{"formula": "ordered Mg₀.₇₅Zn₀.₂₅O", "sg": "C2/c, no. 15", "case": "neutral oxygen vacancy (next to 4 Mg and 2 Zn), 32-atom supercell, referenced to the pure elements", "xc": "MACE-MPA-0+D3(BJ) (machine-learned potential)", "formation energy [eV]": 6.34}
{"formula": "Eu2O2S", "sg": "P-3m1", "case": "neutral S vacancy, 30-atom cell", "xc": "DFT-r2SCAN", "density of states within about 0.4 eV of the Fermi level [states/eV per atom]": 0.700, "spin polarisation near the Fermi level [%]": 99.82, "net spin moment of the cell [μB]": 74, "largest spin moment on one atom [μB]": 6.164}
{"formula": "Cu2SnCl6", "case": "sheet", "xc": "DFT-r2SCAN", "electron affinity [eV]": 5.03}
{"formula": "Pd₂FeO₆", "sg": "P3̄1m, no. 162", "case": "freestanding sheet, 3 layers thick", "xc": "r2SCAN+rVV10", "remark": "doubtful", "magnetic moment [μB per atom]": 0.44}
{"formula": "AuNb₈", "sg": "I4/mmm, no. 139", "xc": "DFT-r2SCAN", "lattice constant a [Å]": 9.738, "lattice constant c [Å]": 3.404, "density [g/cm³]": 9.674, "mean distance to the nearest neighbour [Å]": 2.834, "shortest distance between two atoms [Å]": 2.807}
{"formula": "HgBeS₂ (112̄0)", "sg": "R3m, no. 160", "case": "5.6 Å thin film", "xc": "MS-PBEl", "remark": "doubtful: it includes the strain energy of another functional's geometry", "surface energy [J/m²]": 0.07}
{"formula": "La8As3PS4", "sg": "R-3m", "case": "Se substituting for S (site 2 of 2), 1 in 8", "xc": "DFT-PBEsol", "density of states within about 0.4 eV of the Fermi level [states/eV per atom]": 0.390}
{"formula": "LiNbO3-type TiMgO₃", "case": "iron substituting for magnesium, 1/8 substitution", "xc": "DFT-PBEsol", "substitution energy [eV]": 4.07}
{"formula": "Sn₂Ge₃C (100)", "sg": "Imm2, no. 44", "case": "7.8 Å thin film", "xc": "HISS", "ionization energy [eV]": 4.81}
{"formula": "SnMgSr₂ (110)", "sg": "Fm3̄m, no. 225", "case": "14.2 Å thin film", "xc": "DFT-r2SCAN", "surface energy [J/m²]": 0.54}
{"formula": "Cu3Al", "sg": "P3m1", "case": "Ga substituting for Al (site 1 of 2), 12.5% Ga", "xc": "HSE12s", "remark": "doubtful: the k-mesh, or the interpolation on it, may be too coarse", "density of states within about 0.4 eV of the Fermi level [states/eV per atom]": 0.222}
{"formula": "TaHf₃S₂Se₆", "sg": "P2/m, no. 10", "case": "neutral selenium vacancy (next to 1 Hf and 2 Ta), 36-atom supercell, referenced to the pure elements", "xc": "r2SCAN+D3(BJ)", "formation energy [eV]": 2.74}
{"formula": "Fe₂UB₆", "sg": "Immm, no. 71", "case": "selenium substituting for boron (3-fold site), 1/18 substitution", "xc": "DFT-PBEsol", "density of states within about 0.4 eV of the Fermi level [states/eV per atom]": 0.801, "spin polarisation near the Fermi level [%]": 15.19, "net spin moment of the cell [μB]": 3.533, "largest spin moment on one atom [μB]": 0.999}
{"formula": "Ti₂Hf₂CN₃", "sg": "P4/mmm, no. 123", "case": "oxygen substituting for carbon, 1/4 substitution", "xc": "DFT-PBEsol", "density of states within about 0.4 eV of the Fermi level [states/eV per atom]": 0.365}
{"formula": "Al₄ZnAg₃Ba₂", "sg": "P4̄m2, no. 115", "case": "neutral zinc on the aluminum site (site 3 of 3), 30-atom supercell, referenced to the pure elements", "xc": "BEEF-vdW", "remark": "doubtful: it includes the strain energy of another functional's geometry", "formation energy [eV]": -0.01}
{"formula": "ZrTi6N7", "sg": "R-3m", "case": "F substituting for N (site 1 of 4), 4.76% F", "xc": "DFT-PBEsol", "density of states within about 0.4 eV of the Fermi level [states/eV per atom]": 0.403}